Within DFT-LDA, orthorhombic NbTiN2 (space group No. 26) is found to have an electronic density of states near the Fermi level (within about 0.2 eV) of 0.605 states/eV per atom.

tetragonal Ti3C2N (space group No. 139) (on the lattice of Zr3C2N) was studied in DFT-LDA, where its electronic density of states near the Fermi level (within about 0.2 eV) equals 0.356 states/eV per atom.